DFT results

formula & system & method & remark & result \\
\hline
Si segregated to the coincidence interface between Ir(111) and N-terminated wurtzite AlN(000-1) & area per solute 0.77 nm², supercell with 4:3 surface cells, rotation angle 30°, in-plane strains in AlN of 1% and 1% & RPBE & the same calculation in r2SCAN missed its lab check; an idealized interface, with no sites tried inside the AlN; the fracture surfaces are metastable & change in ideal work of separation per segregant atom, Rice-Wang thermodynamic model, segregant on the Ir fracture surface (negative if embrittling) -0.36 eV \\
Mn at the Σ5 (001) twist grain boundary in bcc Mo & area per solute atom of 0.99 nm² & RPBE & only its sign in r2SCAN was checked against measurements & free-surface minus interface segregation energy per solute atom (Rice-Wang, negative = embrittling), with the most stable site on either fracture surface -0.33 eV \\
Ga impurity at the Σ7 (21-30)[0001] symmetric tilt grain boundary in hexagonal close-packed Ru & area per solute atom of 0.61 nm² & RPBE & only its sign in r2SCAN was checked against measurements; the host has moments that may be an artifact & change in ideal work of separation per segregant atom, Rice-Wang thermodynamic model, segregant remaining at its as-fractured site (negative if embrittling) -0.83 eV \\
Cl_Sc substitution at the metastable configuration of the coincidence-site-lattice interface between Al3Sc(111) and N-terminated wurtzite AlN(000-1) & area per solute 1.16 nm², supercell with 4:13 surface cells, rotation angle 13.9°, in-plane strains in AlN of 3.2% and 3.2% & r2SCAN & this method missed its lab check; an idealized interface, with no sites tried inside the AlN; the clean interface may be only metastable; the conductor would break within itself first; the fracture surfaces are metastable; includes a transfer of charge that parted faces wouldn't have & Rice-Wang change in cleavage work per impurity atom (negative when embrittling), impurity left on the AlN side of the cleaved interface -0.25 eV; change in ideal work of separation per unit area on solute segregation, solute remaining on the AlN surface -0.03 J m⁻² \\
Ni at the coincidence interface of Rh(111) with two sheets of graphene & one solute atom per 0.81 nm², matched at 13:16 surface cells, rotated by 13.9°, graphene strained by -1.6% and -1.6% & r²SCAN+rVV10 & the same calculation in r2SCAN missed its lab check; an idealized interface, with no sites tried inside the graphene; the host has moments that may be an artifact & per-solute change in Griffith work of fracture with the solute retained on the graphene surface (Rice-Wang theory, negative if embrittling) 3.77 eV; change in the work of separation per unit area with the solute on the graphene fracture surface 0.75 J m⁻² \\
Sn at the fcc Rh Σ7 (321)[-111] symmetric tilt GB & area per solute atom of 0.81 nm² & RPBE & only its sign in r2SCAN was checked against measurements & free-surface minus interface segregation energy per solute atom (Rice-Wang, negative = embrittling), with the most stable site on either fracture surface -1.40 eV \\
substitutional Co on the Si sublattice at the Σ5 (210)/[001] STGB in fluorite NiSi2 & area per solute atom of 1.30 nm² & r2SCAN & not checked against measurements; the fracture surfaces are metastable; the cut leaves faces that lie above the crystal's plain ones & change in ideal work of separation per segregant atom, Rice-Wang thermodynamic model, segregant remaining at its as-fractured site (negative if embrittling) 1.03 eV; ΔW_sep (solute at its as-cleaved surface site) 0.13 J m⁻²; ΔE_seg,surf vs substitutional site in bulk NiSi2, as-cleaved solute position, negative if bound 0.58 eV \\
Sb substituting for Si at the coincidence interface of Si-terminated NiSi2(111) with N-terminated TiN(111) & one solute atom per 0.88 nm², matched at 7:12 surface cells, rotated by 10.9°, TiN strained by -2.8% and -2.8% & RPBE & the same calculation in r2SCAN missed its lab check; an idealized interface, with no sites tried inside the TiN; the fracture surfaces are metastable; the conductor would break within itself first & Rice-Wang change in cleavage work per impurity atom (negative when embrittling), impurity left on the NiSi2 side of the cleaved interface -1.70 eV \\
Zn replacing Si at the (011) twin boundary in C54-phase TiSi2 & A = 1.13 nm² per solute, unit cell set with c > b > a & PBEsol & not checked against measurements; the fracture surfaces are metastable & free-surface minus interface segregation energy per solute atom (Rice-Wang, negative = embrittling), with the most stable site on either fracture surface -1.01 eV \\
P-for-Mo substitution at the commensurate interface of tetragonal MoSi2(110) with two-layer graphene & solute coverage of one atom per 0.71 nm², surface unit cells matched 4:13, relative rotation 13.9°, 2.1% and 1.8% strain on graphene & r²SCAN+rVV10 & the same calculation in r2SCAN missed its lab check; an idealized interface, with no sites tried inside the graphene & Rice-Wang change in cleavage work per impurity atom (negative when embrittling), impurity left on the MoSi2 side of the cleaved interface -0.21 eV; change in ideal work of separation per unit area on solute segregation, solute remaining on the MoSi2 surface -0.05 J m⁻² \\
RuAl(110)/α-quartz SiO2(0001) CSL heterointerface (O-terminated SiO2) with interstitial H & area per solute 1.26 nm², supercell with 10:6 surface cells, rotation angle 0°, in-plane strains in SiO2 of 1.1% and -1% & RPBE & the same calculation in r2SCAN missed its lab check; an idealized interface, with no sites tried inside the SiO2; the partner has distorted; the fracture surfaces are metastable; the host has moments that may be an artifact; the interface was relaxed in a higher electronic state; the conductor would break within itself first; the bare oxygen-rich face may have a lower form & Rice-Wang change in cleavage work per impurity atom (negative when embrittling), impurity left on the RuAl side of the cleaved interface 0.06 eV \\
W substituting for Ru at the coincidence interface of RuAl(110) with N-terminated TiN(111) & area per solute 1.64 nm², supercell with 13:21 surface cells, rotation angle 11.3°, in-plane strains in TiN of 1.7% and -1.2% & PBEsol & the same calculation in r2SCAN missed its lab check; an idealized interface, with no sites tried inside the TiN & Rice-Wang change in cleavage work per impurity atom (negative when embrittling), impurity left on the TiN side of the cleaved interface -0.50 eV \\
Mn replacing Sc at the coincidence heterointerface of Al3Sc(111) and the N-terminated (111) face of TiN & area per solute 0.87 nm², supercell with 1:4 surface cells, rotation angle 0°, in-plane strains in TiN of -3.4% and -3.4% & r2SCAN & this method missed its lab check; an idealized interface, with no sites tried inside the TiN; the conductor would break within itself first & Rice-Wang change in cleavage work per impurity atom (negative when embrittling), impurity left on the Al3Sc side of the cleaved interface -0.27 eV; change in ideal work of separation per unit area on solute segregation, solute remaining on the Al3Sc surface -0.05 J m⁻² \\
P substituting for Mo at the coincidence interface of tetragonal MoSi2(110) with TiN(001) & area per solute 1.06 nm², supercell with 6:12 surface cells, rotation angle 1.7°, in-plane strains in TiN of 2.7% and -3.8% & RPBE & the same calculation in r2SCAN missed its lab check; an idealized interface, with no sites tried inside the TiN & Rice-Wang change in cleavage work per impurity atom (negative when embrittling), impurity left on the TiN side of the cleaved interface -0.17 eV \\
Sb at the coincidence-site interface formed by joining Mo(110) to Ru(0001) & 1.05 nm² of interface per solute atom, supercell with 15:16 surface cells, rotation angle 24.7°, in-plane strains in Ru of 3% and 0.9% & r2SCAN & this method missed its lab check; an idealized interface, with no sites tried inside the Ru & change in ideal work of separation per segregant atom, Rice-Wang thermodynamic model, segregant on the Mo fracture surface (negative if embrittling) -2.23 eV; change in ideal work of separation per area, solute remaining on the Mo surface -0.34 J m⁻² \\
C substituting for Si at the coincidence CoSi2–w-AlN interface (Si-terminated CoSi2(111), N-terminated AlN(000-1)) & area per solute 1.10 nm², supercell with 9:13 surface cells, rotation angle 13.9°, in-plane strains in AlN of 0.7% and 0.7% & PBEsol & the same calculation in r2SCAN missed its lab check; an idealized interface, with no sites tried inside the AlN; may depend strongly on the coverage; the conductor would break within itself first & Rice-Wang change in cleavage work per impurity atom (negative when embrittling), impurity left on the CoSi2 side of the cleaved interface -0.10 eV \\